Simulation summary

the reaction Ru(acac)2(CO)2(g) + 9 O2(g) → Ru(s) + 12 CO2(g) + 7 H2(g) (acac: acetylacetonate) was studied in CCSD(T) with measured sublimation enthalpies, where its heat of reaction at 298 K (ΔH) equals -37.71 eV. Within CCSD(T) with measured sublimation enthalpies, the reaction Mo(PhMe)2(g) + 14 O2(g) → Mo(s) + 14 CO2(g) + 8 H2(g) is found to have a heat of reaction at 298 K (ΔH) of -59.94 eV.